Calculated properties

orthorhombic TaW5 (Cmmm) | DFT-LDA | incompressibility 325 GPa
CdCuSb (F-43m) | rSCAN | cell volume per atom 21.0 A^3/atom
tetragonal AlNaSe4Si (I-4), on the lattice of AgAlSiSe4 | r2SCAN+D3(BJ)+SOC | calculated band-gap energy 2.95 eV
tetragonal AlMoW (I4mm) | GGA-PBEsol | softest optical mode frequency at q = 0 (negative if unstable) 165.2 1/cm | phonon-induced electrical resistivity parallel to the basal plane at room temperature 54.32 micro-ohm cm | phonon resistivity ρ_ph parallel to c at room temperature 32.33 micro-ohm cm | electron-phonon coupling constant λ 1.181 | conduction-electron mean free path at room temperature 2.921 nm
monoclinic ordered Cs0.5K0.5O (C2/c) | r²SCAN | cell volume per atom 22.8 A^3/atom
tetragonal Br4Cs2F2KMo (I4/mmm) | HSE | highest phonon frequency at q = 0 for the cell used in the calculation 487.9 1/cm
rhombohedral IrKS2 (R3m), +1.5% uniaxial strain along [0001] | PET-OMAD-S+D3(BJ) (machine-learned potential) | strain energy per atom 1.120 meV per atom | σ (uniaxial, tension positive) 1.236 GPa
orthorhombic GaLiSSe (I212121) | AM05 | enthalpy of formation -0.93 eV atom⁻¹
trigonal AsClS (P3m1) | HSE06+D3(BJ) | softest optical mode frequency at q = 0 (negative if unstable) 92.66 1/cm
tetragonal CCaLa2Sn (P4/mmm) | PET-MAD-S 1.6 (machine-learned potential) | cell volume per atom 27.1 A^3/atom
tetragonal As5BGa4 (I-4m2), -1% uniaxial strain along [100] | GFN1-xTB (tight binding) | strain energy per atom 0.668 meV per atom | σ (uniaxial, tension positive) -1.007 GPa
cubic ZnZr3 (Pm-3n) | GGA-PBEsol (remark: without LO-TO splitting) | top zone-centre optical mode 244 1/cm